Simulation summary

Within r²SCAN, a Si–Cu defect pair (Si<sub>Hf</sub>–Cu<sub>i</sub>) in monoclinic HfO<sub>2</sub> [P2<sub>1</sub>/c, no. 14] (q = -1) is found to have a Bader effective charge of an individual Hf atom at a distance of 3.1 Å from the defect center of 2.62 e, a Bader effective charge of an individual Hf atom at a distance of 3.2 Å from the defect center of 2.64 e, a Bader effective charge of an individual Hf atom at a distance of 3.3 Å from the defect center of 2.64 e, a Bader effective charge of an individual Hf atom at a distance of 3.4 Å from the defect center of 2.63 e, a Bader effective charge of an individual Hf atom at a distance of 3.8 Å from the defect center of 2.63 e and a Bader effective charge of an individual O atom at a distance of 3.9 Å from the defect center of -1.30 e.